HSE06@PBE gives ordered ZnS0.875Se0.125 (space group No. 6) a calculated energy gap of 2.9 eV.
GW (G₀W₀@PBEsol) gives Pb2SnTiO6 (space group No. 160) a calculated energy gap of 3.6 eV.
PBE+D2 gives NbMo3S4Se4 (space group No. 156) a calculated energy gap of 0.0 eV.
hybrid DFT (HSE06) gives Ge2Ga2Te5 (space group No. 164) a calculated energy gap of 0.0 eV.
hybrid DFT (HSE06) gives a 2D slab of SnSSe (-1.2% biaxial strain in its plane) a calculated energy gap of 1.6 eV.
DFT (PBEsol) gives corundum-type dirhodium trioxide (+1.5% biaxial strain in the (10-10) plane, other dimensions held) a calculated energy gap of 0.5 eV. Measurements on unstrained Rh2O3 (Rh2O3-I, corundum, R-3c) find an optical gap of 1.22 eV (indirect, weak transition near 830 nm, reflectance).
hybrid DFT (HSE06) predicts that YAlIn2N4 (space group No. 25) has a calculated energy gap of 1.3 eV.
DFT-LDA gives CoNi2Si6 (space group P-3m1) (-1.5% biaxial strain in the (0001) plane) a calculated energy gap of 0.0 eV.